Simulation summary

Compound; Symmetry; System; Functional; Remark; Result
Au_i in amorphous HfO2; -; q = +2, EF = Eg/2 above the VBM, average of the lowest-energy sites of all cells; r²SCAN; "not checked against measurements; a learned potential made the glass; the glass settled further in some cells"; "dissolution energy relative to bulk Au 3.82 eV; incorporation energy relative to an isolated Au atom 0.40 eV"
(-111) face of monoclinic-phase HfO2 hydroxylated to 2.3 terminal and 2.3 bridging OH nm⁻² with 2.3 coadsorbed H2O nm⁻²; -; C atom (bonded to 3 H and C) of intact adsorbed EtOH, at a coverage of 0.76/nm²; r²SCAN on r²SCAN+rVV10 geometries; -; "ground-state Bader charge of C 0.02 e; net Bader charge of the core-ionized carbon atom, core-hole charge included -1.13 e; change in adsorbate Bader electron population from the ground state to the core-hole state (overestimates electron transfer) 0.09"
In3AlAs4; P-43m; Rh on Al's site, an ordered alloy; DD-RSH-CAM; "spin-orbit coupling matters here, and is left out; less sure for a partly filled d or f shell; a charge may not be stable"; "transition level ε(2+/+) measured from the VBM 0.12 eV; transition level ε(2+/+) measured down from the CBM 1.03 eV; transition level ε(+/0) measured from the VBM 0.39 eV; transition level ε(+/0) measured down from the CBM 0.76 eV; transition level ε(0/-) measured from the VBM 0.59 eV; transition level ε(0/-) measured down from the CBM 0.57 eV"
Sn–N bond-breaking step in wet etching of surface-oxidized tin nitride by aqueous H2O2 (Sn(OH)3-NHSn(OH)3 cluster, no O–O scission); -; 3 additional explicit water molecules, 1 M etchant, alternative to the lowest pathway found, incoming group binds to the metal first; r²SCAN-D4/SMD//B3LYP-D4; "this method missed its lab check; rough, as a constrained structure stands in for a saddle; the metal has fewer neighbors than in many solids, so may react far more easily than its film; the metal may hold too few waters; ωB97M-V's barriers on metals are below measured ones; forms with a further bridge, which can be much lower, were left out"; effective activation Gibbs energy at 25 °C (maximum rise above the lowest preceding minimum, reactants included) 67.9 kJ/mol
ZrSiO4; I41/amd; pair made of a N atom occupying an O lattice site and a P atom occupying a Si lattice site, charge-state-specific ground-state geometry; DD-r²SCAN; not checked against measurements; "relaxation volume in charge state 0 -0.4 Å3; slope of the defect formation energy versus biaxial strain in the (001) plane (tensile positive) for charge state 0 -25 meV/%; strain sensitivity of the defect formation energy under [100] uniaxial tensile stress, signed minimum over orientations (q = 0) -16 meV/%; highest slope of formation energy vs. tensile strain among defect orientations, uniaxial stress along [100], charge 0 -7 meV/%"
CH3C(C)NH2 adsorbed on the Pt(111) surface; -; -; rev-vdW-DF2; this method missed its lab check; formation energy relative to CH4(g), NH3(g) and H2(g) 1.90 eV
perovskite SrHfO3 with 2 K for Sr and 1 O vacancy in 8 formula units; -; lowest arrangement found, stress-free, space group Pm, pseudocubic axes a ≤ b ≤ c; GGA-PBEsol; "not checked against measurements; includes local shifts around the defects"; "average polar displacement of Hf along a 0.012 Å; average b-axis polar displacement of hafnium atoms 0.007 Å; mean polar off-centring of hafnium along the c axis 0.000 Å; ionic polarization calculated from formal charges 2.7 μC/cm²"
m-ZrO2; -; pair made of a Ge atom occupying a Zr lattice site and a Hf atom occupying a Zr lattice site, charge +1, spin 1/2, about C1 symmetry, nucleus: Hf with 7 O at 2.02 to 2.26 Å, part of the defect, 2.13 Å from the atom with the most spin; DD-PBE0 on HSE06 geometries; the isotropic part lacks core polarization; "¹⁷⁷Hf Fermi contact hyperfine interaction -20.3 MHz; ¹⁷⁷Hf anisotropic hyperfine parameter b (A∥ = a + 2b) -0.66 MHz"
bare diamond(100), with symmetric dimers (2×1); -; "C atom (bonded to 3 H and C; C-C 1.51 Å) of intact adsorbed acetylacetone (enol), coverage 0.99 per nm²"; r²SCAN ΔSCF on r²SCAN+rVV10 geometries; at best metastable, as a reacted form is lower; "C 1s BE (vs. E_vac of the adsorbate-free surface, one-point calibration to experiment) 289.72 eV; C 1s BE shift from the substrate signal -1.24 eV; C 1s CLS in the initial-state approximation, relative to the substrate peak -2.17 eV; C 1s final-state shift vs. the substrate line 0.93 eV"
the transition state of the gas-phase protolysis Ti(CH3CH(CH3)O)4 + N2H4 → Ti(CH3CH(CH3)O)3(NH2NH) + CH3CH(CH3)OH; -; singlet path; ωB97X-D3(BJ); -; "interatomic distance R(Ti-O) of the cleaving bond 2.14 Å; MBO of the breaking Ti–O bond 0.48; interatomic distance R(H-N) of the cleaving bond 1.28 Å; MBO of the breaking H–N bond 0.44; distance between the Ti and N atoms of the bond being made 2.12 Å; Mayer bond order of the incipient Ti···N bond 0.90"
AlH(CH3)2 on EtCp-covered Al/Ni-terminated NiAl(110) (3.0 EtCp per nm²); -; in-plane cell area 1.64 nm²; r²SCAN+rVV10//rev-vdW-DF2; the same calculation in rev-vdW-DF2 missed its lab check on clean surfaces; adsorption energy, with more negative values meaning stronger binding -1.57 eV
reaction Ti(N(CH3)2)3(Cp)* → Ti(CH3NCH2)(N(CH3)2)2(Cp)* + H* on Si-terminated C54-TiSi2(111) precovered with 8.8 Cl per nm²; -; in-plane cell area 1.82 nm²; harmonic transition-state theory on r²SCAN+rVV10//rev-vdW-DF2; "the same calculation in rev-vdW-DF2 missed its lab check on clean surfaces' barriers; the surface itself rearranges; counts from the reactant's rearranged layer; may include a further rebuilding of the surface; any barrier to entering the layer is left out; only an estimate, as no saddle converged; may be too fast, as any rise to the separated fragments isn't counted"; decadic logarithm of the reactive sticking coefficient at 300 °C in the absence of blocking by the layer -2.3
ZrCl4 on unpassivated GaSb(110); -; molecularly adsorbed at 0.63 per nm²; r²SCAN+rVV10; -; "distortion energy of the surface on adsorption 0.13 eV; adsorbate strain energy (distortion/interaction analysis) 0.54 eV; adsorbate-surface interaction energy E_int at the adsorbed geometry -1.71 eV; Ec^nl contribution to E_ads -0.45 eV; change in zero-point energy upon adsorption 0.01 eV; ω_max of the adsorbate (harmonic) 408 cm-1"
reaction Mo((CH3)3CN)2(N(CH3)2)2(g) + 2 SiH4(g) → MoSi2(s) + 2 CH3C(CH2)CH3(g) + 4 HCN(g) + 9 H2(g); -; -; RPBE//rev-vdW-DF2; this method missed its lab check, putting depositions too far uphill; "ΔEel for the reaction 5.77 eV; ΔG at 200 °C with each gas at 1 bar -3.54 eV; ΔG at 300 °C with each gas at 1 bar -5.15 eV; ΔG at 400 °C with each gas at 1 bar -6.78 eV"
h-BN; -; Mg atom occupying a B lattice site, q=0, S=1/2, approx. C1, expt. lattice; r²SCAN on HSE06 geometries; -; "N↑ − N↓ summed over all B atoms 0.02 electrons; N↑ − N↓ summed over all Mg atoms 0.00 electrons; N↑ − N↓ summed over all N atoms 0.98 electrons"
SiHCl3* dissociation to SiHCl2* + Cl* on the Ti5Si3(0001) surface exposing both Si and Ti; -; -; optB88-vdW//rev-vdW-DF2; "the same calculation in rev-vdW-DF2 missed its lab check; the saddle has no imaginary mode on a rigid slab; the program warned about an electronic state; the barrier may be too low, as DFT didn't follow the whole path; it probably has a faster way to split"; apparent activation barrier, referenced to the gas-phase reactant -2.56 eV